DFT results

When the etch step *ZnF + HF(g) → *ZnF-F + H (on 1 O), where F is shared with Zn (HF splitting its H-F bond; once the site has reacted with 1 HF) on clean (10-10) face of ZnO in the wurtzite structure (simulation cell of 1.34 nm²) is calculated with r2SCAN+rVV10, the highest occupied orbital energy of the initial slab on the absolute vacuum scale is -6.16 eV, the pre-reaction lowest unoccupied energy level of the slab with respect to vacuum is -4.92 eV and the out-of-plane dipole change per cell at the transition state (relative to the surface before reaction, positive outwards) is -0.24 e Å.